At the r²SCAN level, a free-standing 0.64 nm thick (0001) film of Ru (space group P63/mmc) (3 atomic layers, with 7.9 H atoms/nm² adsorbed in an ordered layer on the top face) (remark: not checked against measurements) shows a surface binding energy per adsorbed H atom with respect to ½ H2 (negative if favourable, not ZPE-corrected) of -0.55 eV.

According to r²SCAN, a freestanding (0001) thin film (t = 1.75 nm) of molybdenum phosphide (space group P-6m2) (11 atomic layers, both faces Mo-terminated, with 5.5 H atoms/nm² adsorbed in an ordered layer on the top face) (remark: not checked against measurements) has a surface binding energy per adsorbed H atom with respect to ½ H2 (negative if favourable, not ZPE-corrected) of -0.84 eV.

At the RPBE on rescaled r2SCAN geometries level, a free-standing 1.1 nm thick (100) film of Mo (space group Im-3m) (7 atomic layers, with 10.1 H atoms/nm² adsorbed in an ordered layer on the top face) (remark: not checked against measurements) shows a surface binding energy per adsorbed H atom with respect to ½ H2 (negative if favourable, not ZPE-corrected) of -0.52 eV.

According to PBEsol on rescaled r2SCAN geometries, a freestanding (100) thin film (t = 0.77 nm) of nickel monosilicide (space group Pnma) (12 atomic layers, both faces Si-terminated and cut 0.87 Å above the next Ni layer, with 5.4 H atoms/nm² adsorbed in an ordered layer on the top face) (remark: not checked against measurements) has a surface binding energy per adsorbed H atom with respect to ½ H2 (negative if favourable, not ZPE-corrected) of -0.62 eV.

According to r²SCAN, a free-standing 0.63 nm thick (110) film of RuAl (space group Pm-3m) (3 atomic layers, with 7.9 H atoms/nm² adsorbed in an ordered layer on the top face) (remark: not checked against measurements; magnetic here, unlike the bulk, perhaps spuriously) has a surface binding energy per adsorbed H atom with respect to ½ H2 (negative if favourable, not ZPE-corrected) of -0.79 eV.